Calculated properties

| Formula | Space group | System | Functional | Remark | Result |
|---|---|---|---|---|---|
| trigonal MgZnO2 | P3m1 | - | DFT (LDA) | doubtful | lowest zone-center optical phonon frequency (negative if imaginary) 127.0 cm^-1 |
| Zr3Co2Ni2Si5 | Pmm2 | - | MACE-MPA-0 (machine-learned potential) | - | lowest zone-center optical phonon frequency (negative if imaginary) 58.67 cm^-1 |
| spinel magnesium indium selenide | - | - | PBE+D3(BJ) | - | lowest zone-center optical phonon frequency (negative if imaginary) 36.88 cm^-1; birefringence Δn (ne − no) 0.000 |
| tetragonal Li2MnCoP2 | P-4m2 | (001) biaxial strain, ε = +1% | DFT-PBEsol | - | lowest zone-center optical phonon frequency (negative if imaginary) 234.6 cm^-1 |
| monoclinic Co3PdGeSi3 | Pm | - | PET-OMat-S (machine-learned potential) | - | lowest zone-center optical phonon frequency (negative if imaginary) 127.1 cm^-1 |
| hexagonal-diamond germanium | P63/mmc | +3.6% biaxial (0001) strain at constant perpendicular cell length | Tersoff (force field) | - | lowest zone-center optical phonon frequency (negative if imaginary) 104.4 cm^-1 |
| monoclinic Cd2InVO6 | C2/m | - | MACE-MPA-0 (machine-learned potential) | - | lowest zone-center optical phonon frequency (negative if imaginary) 46.46 cm^-1 |
| rhombohedral Ta6Cr7 | R-3m | - | MACE-MPA-0 (machine-learned potential) | - | lowest zone-center optical phonon frequency (negative if imaginary) 62.24 cm^-1 |
| WC-type tungsten mononitride | - | +1.2% uniaxial deformation along [1-100] | PET-MAD-S 1.6 (machine-learned potential) | - | lowest zone-center optical phonon frequency (negative if imaginary) 398.5 cm^-1 |
| trigonal In2AlN3 | P-3m1 | under 4 GPa pressure | DFT-PBE | - | lowest zone-center optical phonon frequency (negative if imaginary) 113.4 cm^-1 |
| tetragonal Zn2SeTe | P-4m2 | - | MACE-MPA-0+D3(BJ) (machine-learned potential) | - | lowest zone-center optical phonon frequency (negative if imaginary) 48.57 cm^-1 |
| trigonal Sr2BrI3 | P3m1 | - | PBE+D3(BJ) | - | lowest zone-center optical phonon frequency (negative if imaginary) 19.76 cm^-1; ⟨ε∞⟩ 3.461; zero-frequency electronic refractive index (directional average) 1.860; birefringence Δn (ne − no) -0.057 |
| orthorhombic Zr2GeSiO8 | Cmm2 | - | DFT-PBE | - | lowest zone-center optical phonon frequency (negative if imaginary) 29.79 cm^-1; ⟨ε∞⟩ 4.816; zero-frequency electronic refractive index (directional average) 2.195 |
| CuZnS2 | P3m1 | +1% biaxial strain in the (0001) plane | DFT-PBEsol | - | lowest zone-center optical phonon frequency (negative if imaginary) 69.76 cm^-1 |
| dhcp palladium | P63/mmc | (0001) biaxial strain, ε = +1% | MEAM (force field) | - | lowest zone-center optical phonon frequency (negative if imaginary) 64.95 cm^-1 |
| rhombohedral potassium niobium oxide | R3m | +1.6% biaxial (0001) strain at constant perpendicular cell length | DFT-PBE | - | lowest zone-center optical phonon frequency (negative if imaginary) 158.4 cm^-1 |